Computed values

| Compound | Symmetry | Case | Method | Remark | Result |
|---|---|---|---|---|---|
| trigonal Ga<sub>3</sub>AlB<sub>4</sub>N<sub>8</sub> | P3m1 | substitutional Si impurity at the B site (Si<sub>B</sub>) (site 2 of 4), with 8.33% silicon | r²SCAN | doubtful | total magnetization of the cell 0.108 μ_B; maximum spin magnetic moment on a single atom 0.007 μ_B |
| Lu2Si2O7 | C2/m | Cd substituting for Lu, 1 in 6 | r²SCAN | - | total magnetization of the cell 1 μ_B; maximum spin magnetic moment on a single atom 0.167 μ_B |
| β-cristobalite SiO<sub>2</sub> | I-42d | substitutional Nb impurity at the Si site (Nb<sub>Si</sub>), substitution level 1/16 | r2SCAN+D3(BJ)-ATM | - | total magnetization of the cell 1 μ_B; maximum spin magnetic moment on a single atom 0.534 μ_B |
| monoclinic CaGa<sub>4</sub>O<sub>7</sub> | C2/c | substitutional Nb impurity at the Ca site (Nb<sub>Ca</sub>), substitution level 1/4 | r²SCAN | doubtful: the moment doesn't fit the electron count, so bands are partly filled on this k-mesh | total magnetization of the cell 2.037 μ_B; maximum spin magnetic moment on a single atom 1.204 μ_B |
| orthorhombic Al<sub>5</sub>P<sub>2</sub>Sb<sub>3</sub> | Imm2 | neutral vacant Sb site (Va<sub>Sb</sub>) (site 1 of 2), supercell of 30 atoms | rev-vdW-DF2 | - | total magnetization of the cell 0.968 μ_B; maximum spin magnetic moment on a single atom 0.093 μ_B |
| Ba4SeTe3 | Pmmm | P substituting for Te (site 2 of 2), 1 in 12 | optB88-vdW | - | total magnetization of the cell 1 μ_B; maximum spin magnetic moment on a single atom 0.548 μ_B |
| tetragonal Mg<sub>2</sub>SiTe<sub>4</sub> | I-42m | substitutional Sb impurity at the Te site (Sb<sub>Te</sub>), substitution level 1/20 | HLE17 | - | total magnetization of the cell 1 μ_B; maximum spin magnetic moment on a single atom 0.380 μ_B |
| trigonal In<sub>2</sub>Ga<sub>2</sub>SSe<sub>3</sub> | P3m1 | neutral vacant In site (Va<sub>In</sub>) (next to 1 In and 3 Se), supercell of 32 atoms | rev-vdW-DF2 | doubtful: the moment doesn't fit the electron count, so bands are partly filled on this k-mesh | total magnetization of the cell 0.834 μ_B; maximum spin magnetic moment on a single atom 0.169 μ_B |
| CaTa4O11 | P6322 | Zr substituting for Ta (site 2 of 2), 1 in 8 | MS-PBEl | - | total magnetization of the cell 1 μ_B; maximum spin magnetic moment on a single atom 0.382 μ_B |
| Zn4SeTe3 | P-43m | Sb substituting for Zn, 1 in 16 | r²SCAN | - | total magnetization of the cell 1 μ_B; maximum spin magnetic moment on a single atom 0.324 μ_B |
| trigonal SrFeO<sub>6</sub>I | P312 | neutral native I interstitial (I<sub>i</sub>), supercell of 27 atoms | r²SCAN | not the ground state | total magnetization of the cell 14 μ_B; maximum spin magnetic moment on a single atom 3.962 μ_B |
| monoclinic Sn<sub>3</sub>GeSi<sub>6</sub> | Cm | substitutional P impurity at the Si site (P<sub>Si</sub>) (site 3 of 6), substitution level 1/18 | r2SCAN+D3(BJ) | doubtful | total magnetization of the cell 0.375 μ_B; maximum spin magnetic moment on a single atom 0.032 μ_B |
| monoclinic Sr<sub>2</sub>P<sub>2</sub>O<sub>7</sub> | C2/m | substitutional Sn impurity at the P site (Sn<sub>P</sub>), with 25% tin | PBEsol | - | total magnetization of the cell 1 μ_B; maximum spin magnetic moment on a single atom 0.158 μ_B |
| monoclinic Na<sub>2</sub>ThAg<sub>2</sub>Se<sub>4</sub> | C2/m | substitutional Cd impurity at the Na site (Cd<sub>Na</sub>), substitution level 1/8 | r2SCAN+rVV10 | - | total magnetization of the cell 0.926 μ_B; maximum spin magnetic moment on a single atom 0.266 μ_B |
| rhombohedral KNbO3 | R3m | Se substituting for Nb, 1 in 9 | LDA | - | total magnetization of the cell 1 μ_B; maximum spin magnetic moment on a single atom 0.205 μ_B |
| CsRb2BiF6 | R3 | neutral H interstitial, 40-atom cell | LDA | doubtful | total magnetization of the cell 0.000 μ_B; maximum spin magnetic moment on a single atom 0.000 μ_B |
| cubic Rb<sub>3</sub>KH<sub>4</sub> | Pm-3m | neutral vacant K site (Va<sub>K</sub>), supercell of 32 atoms | LDA | doubtful | total magnetization of the cell 0.999 μ_B |
| trigonal Mg<sub>2</sub>SiO<sub>4</sub> | P-3m1 | substitutional Pt impurity at the Mg site (Pt<sub>Mg</sub>) (site 2 of 2), with 25% platinum | r²SCAN | - | total magnetization of the cell 2 μ_B; maximum spin magnetic moment on a single atom 1.312 μ_B |
| monoclinic BaSrGeSe<sub>4</sub> | P2<sub>1</sub>/m | substitutional Bi impurity at the Ge site (Bi<sub>Ge</sub>), substitution level 1/4 | r2SCAN+rVV10 | - | total magnetization of the cell 1 μ_B; maximum spin magnetic moment on a single atom 0.206 μ_B |
| WO3 | P-421m | In substituting for W, 1 in 8 | HLE17 | - | total magnetization of the cell 3.003 μ_B; maximum spin magnetic moment on a single atom 0.816 μ_B |
| beta-InSe | P63/mmc | Co substituting for Se, 6.25% Co | rev-vdW-DF2 | doubtful | total magnetization of the cell 1.002 μ_B; maximum spin magnetic moment on a single atom 1.261 μ_B |
| rhombohedral InAl<sub>3</sub>P<sub>4</sub> | R3m | neutral vacant P site (Va<sub>P</sub>) (site 3 of 4), supercell of 32 atoms | HISS | doubtful | total magnetization of the cell 0.500 μ_B; maximum spin magnetic moment on a single atom 0.053 μ_B |
| tetragonal Ti<sub>4</sub>VPd<sub>3</sub> | P4/mmm | neutral vacant Ti site (Va<sub>Ti</sub>) (next to 8 Pd and 4 Ti), supercell of 32 atoms | r²SCAN | doubtful | total magnetization of the cell 0.003 μ_B; maximum spin magnetic moment on a single atom 0.001 μ_B |
| Ca3Mg2Cu2P4 | P-3m1 | neutral P vacancy (7-fold site), 33-atom cell | PBEsol | doubtful | total magnetization of the cell 0.256 μ_B; maximum spin magnetic moment on a single atom 0.008 μ_B |
| tetragonal Y<sub>4</sub>FeZn<sub>3</sub> | P4/mmm | substitutional Ga impurity at the Zn site (Ga<sub>Zn</sub>) (14-fold site), substitution level 1/12 | r²SCAN | doubtful | total magnetization of the cell 5.87 μ_B |
| monoclinic CsFe<sub>2</sub>S<sub>3</sub> | C2/m | neutral vacant Fe site (Va<sub>Fe</sub>), supercell of 24 atoms | PBEsol | - | total magnetization of the cell 2 μ_B; maximum spin magnetic moment on a single atom 1.951 μ_B |
| PbN₃Cl | P2₁/m | neutral vacant N site (Va_N) (site 1 of 3), 40-atom cell | mBEEF | - | total magnetization of the cell 1 μ_B; maximum spin magnetic moment on a single atom 0.272 μ_B |
| AgIn2PSe2 | I-4m2 | Bi substituting for Se, 1 in 10 | AM05 | - | total magnetization of the cell 0.926 μ_B; maximum spin magnetic moment on a single atom 0.310 μ_B |
| orthorhombic Ag<sub>2</sub>FeGeSe<sub>4</sub> | Pmn2<sub>1</sub> | neutral native Ge interstitial (Ge<sub>i</sub>), supercell of 32 atoms | TM | - | total magnetization of the cell 0.086 μ_B; maximum spin magnetic moment on a single atom 3.095 μ_B |
| monoclinic Ga<sub>3</sub>Al<sub>2</sub>N<sub>2</sub>P<sub>3</sub> | Cm | neutral vacant Ga site (Va<sub>Ga</sub>) (site 2 of 3), supercell of 30 atoms | r2SCAN+rVV10 | doubtful: the moment doesn't fit the electron count, so bands are partly filled on this k-mesh | total magnetization of the cell 1.148 μ_B; maximum spin magnetic moment on a single atom 0.275 μ_B |
| trigonal SrRuIrO<sub>6</sub> | P312 | neutral F interstitial (F<sub>i</sub>), supercell of 27 atoms | SCAN+rVV10 | doubtful: the moment doesn't fit the electron count, so bands are partly filled on this k-mesh | total magnetization of the cell 2.584 μ_B; maximum spin magnetic moment on a single atom 1.510 μ_B |
| HfGeSi2O8 | Cmm2 | N substituting for O (next to 1 Ge, 1 Hf and 1 Si), 1 in 16 | TM | - | total magnetization of the cell 1 μ_B; maximum spin magnetic moment on a single atom 0.530 μ_B |